We ran r2SCAN+rVV10 on melt-quenched amorphous 72Ta₂O₅–28Al₂O₃ (mol%) (remark: a learned potential made the glass) and found that its optical relative permittivity ε_opt is 3.76 and its relative permittivity ε_r (static) is 13.6.
When melt-quenched amorphous 66.7ZnO-27.5SnO₂-5.8In₂O₃ (mol%) is calculated with r2SCAN+rVV10 (remark: a learned potential made the glass), the optical relative permittivity ε_opt is 4.33 and the relative permittivity ε_r (static) is 15.0.